DFT results

formula	symmetry	system	functional	remark	result
Cd2HgZnTe4	Cm, #8	-	PET-OMat-S (machine-learned potential)	-	bulk elastic modulus 36 GPa
MgHg3ZnTe5	R3m, #160	at 6 GPa	GGA-PBEsol	-	mean atomic volume 29.5 Å³ per atom
Ba2Ta2O7	C2/m	-	mTASK	-	calculated direct band gap 5.928 eV
CaMg2Sb2O8	P-3, #147	-	r²SCAN	-	total (electronic + ionic) dielectric constant 9.6
GaInS2	R3m, #160	-	PET-OMAD-S (machine-learned potential)	-	mean atomic volume 21.1 Å³ per atom
Au3Zn2Al	Cmmm, #65	at 5 GPa	LDA	-	density of electronic states g(E) within roughly 0.2 eV on either side of the Fermi level 0.216 states/eV per atom
CaRu2P2	I4/mmm, #139	-	PET-OMat-S (machine-learned potential)	-	mean atomic volume 16.3 Å³ per atom
BaPtBiO6	P312, #149	-	MS2	doubtful: it includes the strain energy of another functional's geometry	heat of formation -1.33 eV atom⁻¹